Within r²SCAN+D3(BJ), Mg2CdI6 in C2/m, no. 12 (remark: doubtful) is found to have a harmonic mean of the directional hole effective masses of 0.762 m_0. Within WC, MgCd3SeS3 in R3m is found to have a harmonic mean of the directional hole effective masses of 0.371 m_0 and a highest phonon frequency at q = 0 for the cell used in the calculation of 333.9 cm^-1. MgHg2Zn3S6 in Cm was studied in PBEsol, where its harmonic mean of the directional hole effective masses equals 0.360 m_0, its Voigt–Reuss–Hill shear modulus equals 23.43 GPa, its isotropic Young's modulus in the Voigt–Reuss–Hill (VRH) scheme equals 63.02 GPa, its Poisson's ratio (Voigt–Reuss–Hill average) equals 0.345, its longitudinal sound velocity v_l (polycrystalline) equals 4.356 km s⁻¹ and its shear sound speed (polycrystalline) equals 2.121 km s⁻¹. Si2SeS3 in P-3m1 was studied in r²SCAN+D3(BJ), where its harmonic mean of the directional hole effective masses equals 0.507 m_0, its highest phonon frequency at q = 0 for the cell used in the calculation equals 553.7 cm^-1 and its ΔH_mix relative to SiS2 (P-3m1) and SiSe2 (P-3m1) equals 11.94 meV/atom. Within HSE06+D3(BJ), LaSe2Cl2 in C2/m (remark: doubtful) is found to have a harmonic mean of the directional hole effective masses of 3.949 m_0. Within TPSS, OsSb4 in C222_1, no. 20 is found to have a harmonic mean of the directional hole effective masses of 0.763 m_0. MgZnSe2 in Pna21 was studied in r²SCAN+D3(BJ), where its harmonic mean of the directional hole effective masses equals 0.463 m_0. Pb6S3SeTe2 in C2/m, no. 12 was studied in WC (remark: doubtful), where its harmonic mean of the directional hole effective masses equals 0.120 m_0. Within PBEsol, MgZnSiO4 in Imma (remark: doubtful) is found to have a harmonic mean of the directional hole effective masses of 0.862 m_0. HgCd2Zn3Te6 in P3m1, no. 156 was studied in mTASK, where its harmonic mean of the directional hole effective masses equals 0.267 m_0. Within PBEsol, RbSnInBr5Cl in P1, no. 1 (remark: doubtful) is found to have a harmonic mean of the directional hole effective masses of 4.635 m_0. Within N12, LiRhSSe in R3m is found to have a harmonic mean of the directional hole effective masses of 1.548 m_0. Within r²SCAN, BaSrZnO2Br2 in Cm, no. 8 (remark: doubtful) is found to have a harmonic mean of the directional hole effective masses of 2.270 m_0. Rb3LaI6 in C2/m was studied in r²SCAN (remark: doubtful), where its harmonic mean of the directional hole effective masses equals 6.676 m_0. Within PBEsol, Ga2CS in I-42d, no. 122 is found to have a harmonic mean of the directional hole effective masses of 0.323 m_0, a Voigt–Reuss–Hill shear modulus of 66.43 GPa, an isotropic Young's modulus in the Voigt–Reuss–Hill (VRH) scheme of 166.6 GPa, a C11 of 173.9 GPa and a C12 of 79.09 GPa. ScSb3Se4S2 in Pm, no. 6 was studied in r²SCAN+D3(BJ)-ATM, where its harmonic mean of the directional hole effective masses equals 0.324 m_0.